Within r²SCAN+rVV10, the tetragonal (P42/nmc) phase of Hf0.5Zr0.5O2 doped with Ba on 3.12% of cation sites, with 1.56% of the O sites vacant for charge compensation (polar-phase (001) in-plane lattice, ε∥ = +1%, this phase in its lowest-energy epitaxial orientation, single quasirandom Zr16Hf15BaO63 supercell) (remark: the tetragonal cell is distorted, and is tetragonal only on average) is found to have an ECN(Ba) of 8.2, an average bond length of Ba of 2.634 angstrom, an ECN(Hf) of 6.2, an average bond length of Hf of 2.121 angstrom, an ECN(Zr) of 6.4 and an average bond length of Zr of 2.149 angstrom.
Within r²SCAN+rVV10, Ba-substituted perovskite SrTiO3 (4 Ba on Sr sites per 8 formula units) (one quasi-random cell, (111) film at +2% biaxial strain, space group Cc) (remark: not checked against measurements; for one orientation of the dopants) is found to have an effective co-ordination number of barium of 11.8, a Δr_max(Ba) from the ideal site of 0.11 angstrom, an average Ti bond length of 1.949 angstrom, a shortest bond distance involving titanium of 1.861 angstrom, an effective co-ordination number of titanium of 5.2 and a Δr_max(Ti) from the ideal site of 0.21 angstrom.
Within r²SCAN+rVV10, antipolar Pbca-HfO2 with 3.12% of the host cations replaced by barium and 1.56% of the oxygen sites left vacant to compensate (polar-phase (111) in-plane lattice, ε∥ = -2%, this phase in its lowest-energy epitaxial orientation, single quasirandom Hf31BaO63 supercell) is found to have an ECN(Ba) of 7.1, an average bond length of Ba of 2.599 angstrom, an ECN(Hf) of 6.7, an average bond length of Hf of 2.118 angstrom, an ECN(O) of 3.3 and an average bond length of O of 2.118 angstrom.
Within r²SCAN+rVV10, barium-doped ZrO2 in the polar Pca2_1 phase, Ba on 3.12% of cation sites with compensating V_O on 1.56% of O sites ((111) film, biaxial strain ε = 0%, one quasi-random cation arrangement in a Zr31BaO63 cell) is found to have an ECN(Ba) of 7.0, an average bond length of Ba of 2.600 angstrom, an ECN(Zr) of 6.6, an average bond length of Zr of 2.143 angstrom, an ECN(O) of 3.3 and an average bond length of O of 2.143 angstrom.
Within r²SCAN+rVV10, the tetragonal (P42/nmc) phase of Hf0.5Zr0.5O2 doped with Ba on 6.25% of cation sites, with 3.12% of the O sites vacant for charge compensation (polar-phase (111) in-plane lattice, ε∥ = +2%, this phase in its lowest-energy epitaxial orientation, single quasirandom Hf15Zr15Ba2O62 supercell) (remark: the tetragonal cell is distorted, and is tetragonal only on average) is found to have an ECN(Ba) of 6.9, an average bond length of Ba of 2.601 angstrom, an ECN(Hf) of 6.3, an average bond length of Hf of 2.128 angstrom, an ECN(Zr) of 6.6 and an average bond length of Zr of 2.162 angstrom.
Within r²SCAN+rVV10, the tetragonal (P42/nmc) phase of Hf0.5Zr0.5O2 doped with Ba on 6.25% of cation sites, with 3.12% of the O sites vacant for charge compensation (0 GPa, Hf15Zr15Ba2O62 quasirandom supercell, single configuration) (remark: the tetragonal cell is distorted, and is tetragonal only on average) is found to have an ECN(Ba) of 7.3, an average bond length of Ba of 2.601 angstrom, an ECN(Hf) of 6.6, an average bond length of Hf of 2.131 angstrom, an ECN(Zr) of 6.7 and an average bond length of Zr of 2.155 angstrom.
Within r²SCAN+rVV10, rutile TiO2 with 2 Ba for Ti and 2 O vacancies in 8 formula units (lowest arrangement found, stress-free, space group C2) (remark: not checked against measurements; the rutile cell is probably only metastable; the rutile cell is partly reconstructed; functionals give different space groups; the structure is a saddle, not a minimum) is found to have an effective co-ordination number of barium of 7.5, a Δr_max(Ba) from the ideal site of 0.75 angstrom and a Δr_max(O) from the ideal site of 1.03 angstrom.
the tetragonal (P42/nmc) phase of HfO2 doped with Ba on 6.25% of cation sites, with 3.12% of the O sites vacant for charge compensation (0 GPa, Hf30Ba2O62 quasirandom supercell, single configuration) was studied in r²SCAN+rVV10 (remark: the tetragonal cell is distorted, and is tetragonal only on average), where its ECN(Ba) equals 7.4, its average bond length of Ba equals 2.610 angstrom, its ECN(Hf) equals 6.6, its average bond length of Hf equals 2.134 angstrom, its ECN(O) equals 3.3 and its average bond length of O equals 2.139 angstrom.
Within r²SCAN+rVV10, a (111) superlattice of perovskite SrTiO3 and BaZrO3 (3 and 1 cation planes in turn, stress-free, space group R3) (remark: not checked against measurements) is found to have an effective co-ordination number of barium of 11.8, a Δr_max(Ba) from the ideal site of 0.02 angstrom, an average Ti bond length of 1.963 angstrom, a shortest bond distance involving titanium of 1.928 angstrom, an effective co-ordination number of titanium of 6 and a Δr_max(Ti) from the ideal site of 0.09 angstrom.
Within r²SCAN+rVV10, monoclinic ZrO2, space group P21/c, doped with barium (6.25% of cation sites) and containing 3.12% compensating oxygen vacancies (polar-phase (001) in-plane lattice, ε∥ = +2%, this phase in its lowest-energy epitaxial orientation, single quasirandom Zr30Ba2O62 supercell) is found to have an ECN(Ba) of 5.7, an average bond length of Ba of 2.551 angstrom, an ECN(Zr) of 6.4, an average bond length of Zr of 2.132 angstrom, an ECN(O) of 3.2 and an average bond length of O of 2.136 angstrom.
Within r²SCAN+rVV10, cation-codoped polar orthorhombic HfO2 containing Ba (6.25% of cation sites) and Mo (6.25% of cation sites) (0 GPa, Hf28Ba2Mo2O64 quasirandom supercell, single configuration) is found to have an ECN(Ba) of 7.0, an average bond length of Ba of 2.503 angstrom, an ECN(Hf) of 6.5, an average bond length of Hf of 2.129 angstrom, an ECN(Mo) of 5.5 and an average bond length of Mo of 1.936 angstrom.
an anatase TiO2 supercell of 8 formula units with 1 Ti replaced by Ba and 1 O vacancy (most stable of the configurations tested, unstressed, monoclinic Cm) was studied in r²SCAN+rVV10 (remark: not checked against measurements; the anatase cell is probably only metastable; the anatase cell is partly reconstructed; functionals give different space groups), where its effective co-ordination number of barium equals 6.9, its Δr_max(Ba) from the ideal site equals 1.22 angstrom and its Δr_max(O) from the ideal site equals 1.00 angstrom.
Ca-substituted perovskite BaTiO3 (2 Ca on Ba sites per 8 formula units) (single quasirandom supercell with P4mm symmetry at zero stress) was studied in r²SCAN+rVV10 (remark: not checked against measurements), where its effective co-ordination number of barium equals 11.8, its Δr_max(Ba) from the ideal site equals 0.11 angstrom, its average Ti bond length equals 1.948 angstrom, its shortest bond distance involving titanium equals 1.826 angstrom, its effective co-ordination number of titanium equals 5.4 and its Δr_max(Ti) from the ideal site equals 0.19 angstrom.
the Ruddlesden-Popper phase Sr3Ti2O7 with 1 Ba substituted for Sr in a cell of 2 formula units (stress-free, space group Cmmm) was studied in r²SCAN+rVV10 (remark: not checked against measurements), where its effective co-ordination number of barium equals 12.0, its Δr_max(Ba) from the ideal site equals 0.00 angstrom, its average Ti bond length equals 1.962 angstrom, its shortest bond distance involving titanium equals 1.939 angstrom, its effective co-ordination number of titanium equals 6 and its Δr_max(Ti) from the ideal site equals 0.07 angstrom.
Within r²SCAN+rVV10, barium-doped Hf0.5Zr0.5O2 in the polar Pca2_1 phase, Ba on 9.38% of cation sites with compensating V_O on 4.69% of O sites (0 GPa, Zr15Hf14Ba3O61 quasirandom supercell, single configuration) (remark: a more distorted form of the stress-free polar phase is lower) is found to have an ECN(Ba) of 7.1, an average bond length of Ba of 2.605 angstrom, an ECN(Hf) of 6.4, an average bond length of Hf of 2.122 angstrom, an ECN(Zr) of 6.3 and an average bond length of Zr of 2.137 angstrom.
monoclinic ZrO2, space group P21/c, doped with barium (6.25% of cation sites) and containing 3.12% compensating oxygen vacancies (0 GPa, Zr30Ba2O62 quasirandom supercell, single configuration) was studied in r²SCAN+rVV10, where its ECN(Ba) equals 5.8, its average bond length of Ba equals 2.574 angstrom, its ECN(Zr) equals 6.5, its average bond length of Zr equals 2.138 angstrom, its ECN(O) equals 3.3 and its average bond length of O equals 2.140 angstrom.